Computed values

BaEuAg2Cu2Ge4 [C222], +2% uniaxial strain along [001], other dimensions held by hybrid DFT (HSE06) → electron spin polarization in an energy window around E_F 1.52 %, largest local spin magnetic moment μ_spin 6.951 μB
ZnCoSc [Imma], biaxially strained by +1% in the (100) plane by DFT-PBEsol → density of electronic states g(E) within roughly 0.2 eV on either side of the Fermi level 0.686 states/eV per atom, strain-induced change in total energy 1.806 meV/atom, mean biaxial stress (tension positive) 2.099 GPa
NbMo3SSe7 [Pm] by r2SCAN+D3(BJ) → density 6.538 g/cm^3, average nearest-neighbor distance ⟨d_NN⟩ 2.507 Å, unit-cell parameter a 5.764 Å, unit-cell parameter b 3.328 Å, cell length c 12.79 Å, angle β between the conventional lattice vectors a and c 90.13 °
SrRhIrGe2 [I-4m2], +0.5% biaxial strain in the (110) plane by PET-MAD-S 1.6 (machine-learned potential) → average volume per atom 19.3 Å³ per atom
NbHf3O8 [P-4m2], biaxially strained by -1.5% in the (001) plane by DFT-PBEsol → average volume per atom 10.4 Å³ per atom
Ni4Ge [P-1] by PET-OMat-S (machine-learned potential) (remark: without LO-TO splitting) → maximum zone-center phonon frequency (no LO-TO splitting) 289 1/cm
barium monosulfide [P63/mmc], strained +6.75% in shear between [0001] and [11-20] by hybrid DFT (HSE06) → calculated band gap 2.86 eV [experimental value: unstrained BaS (Fm-3m): band gap = 4.0 eV]
Rh4Zr4SbAs3 [P-43m], uniaxial strain ∥ [001]: -2.25% by GLLB-SC → harmonic average of the effective mass of holes over crystal directions 0.340 m0